We ran PBE on HfTiSnSiO8 (I-4m2) (remark: doubtful: the k-points may have missed a band edge, or a crossing of bands) and found that its electron effective mass is 2.52 m0.
When FePt₂Ni₄ (R3̄m) is calculated with r2SCAN, the theoretical E_gap is 0.0 eV.